Calculated properties

LDA predicts that Ti₃VMo₂Ru₂N₄ (space group C2, No. 5) (remark: doubtful: it includes the strain energy of another functional's geometry) has a ΔH_mix relative to Ti₂MoRuN₂ (Imm2) and V₂MoRuN₂ (Imm2) of 4.715 meV/atom.